- MgHf<sub>2</sub>Ir<sub>3</sub> [P4/mmm, No. 123], (101) surface, slab thickness = 6.0 Å: PBEsol work function φ 3.98 eV
- ZrAuAl<sub>2</sub>, slab model of the (001) surface, thickness: approx. 13 Å, indexing: ordered cell, substitution: Sn for outermost Al: optB88-vdW work function φ 4.49 eV
- MnHfSb<sub>2</sub> [P-3m1, No. 164], (10-10) surface, slab thickness = 6.9 Å: HSE12 work function φ 4.77 eV
- Au5In2Sb2 [P-3m1], (11-20) surface, 4.1 Å film: PBEsol (remark: doubtful) work function φ 4.69 eV
- ScIBr [P21/m], sheet, 4 layers: HSE06+D3(BJ) work function φ 3.14 eV
- K<sub>3</sub>ReH<sub>6</sub> [Fm-3m, No. 225], (110) surface, slab thickness = 9.0 Å: PBEsol+SOC (remark: doubtful) work function φ 2.21 eV
- Zr<sub>2</sub>Ti<sub>2</sub>C<sub>3</sub> [C2/m, No. 12], (010) surface, slab thickness = 6.5 Å: r2SCAN work function φ 3.09 eV
- Sc3Rh2In3 [P-62m], (10-10) surface, 6.4 Å film: HISS work function φ 3.70 eV
- PtAl<sub>4</sub>Ge [P4/mmm, No. 123], (101) surface, slab thickness = 10.3 Å: BLYP (remark: doubtful) work function φ 3.34 eV
- MgTi<sub>2</sub>Ir<sub>2</sub>, slab model of the (101) surface, thickness: approx. 11 Å, indexing: ordered cell, substitution: Co for outermost Ir: HSE06 work function φ 3.70 eV
- W<sub>5</sub>Ag [Cmmm, No. 65], (100) surface, slab thickness = 9.1 Å: HSE06 work function φ 4.98 eV
- Pd<sub>7</sub>Ni<sub>5</sub> [C2/m, No. 12], (100) surface, slab thickness = 10.9 Å: PBEsol work function φ 5.10 eV
- Cu3Si [Pm-3m], (111) surface, 4.2 Å film: LDA work function φ 4.97 eV
- YNi<sub>4</sub>As<sub>2</sub> [P4<sub>2</sub>/mnm, No. 136], (001) surface, slab thickness = 7.5 Å: PBEsol work function φ 4.37 eV
- Pt<sub>2</sub>GeSn [Pmmn, No. 59], (100) surface, slab thickness = 11.9 Å: PBEsol work function φ 4.67 eV
- MnGe [P6/mmm, No. 191], (10-10) surface, slab thickness = 11.6 Å: r2SCAN+rVV10 work function φ 4.53 eV